Compound	Case	Method	Remark	Intensity-weighted band center in the harmonic approximation [1/cm]
low-cristobalite SiO2(101) (single-silanol coverage: 4.9 nm⁻²)	band of the O-H stretch of weakly hydrogen-bonded OH bonded to Si (the higher in wavenumber of 2 such; 3 modes per cell) at the reacting site before the step O-H* + MoCl5 → O-MoCl4* + HCl, 1.6 nm² supercell	DFT-PBEsol	such values missed their lab check in r2SCAN+rVV10	3588